Ba2LiScO4 (P4/mmm), +0.5% biaxial strain in the (001) plane by DFT-PBEsol => reciprocal of the direction-averaged inverse hole effective mass 0.945 m_e, total energy per atom referenced to zero strain 0.435 meV/atom, average in-plane stress (tensile positive) 1.025 GPa
hexagonal Mo3WS8 (#187), -2% (0001) biaxial strain by DFT-PBE => reciprocal of the direction-averaged inverse hole effective mass 0.793 m_e
monoclinic Pb4SSe2Te (#12), uniaxial strain ε = +1% along [010] by GLLB-SC => calculated minimum vertical band gap 0.981 eV
monoclinic SnInAg7Au (#6) by DFT (r2SCAN) => enthalpy of formation 0.05 eV/atom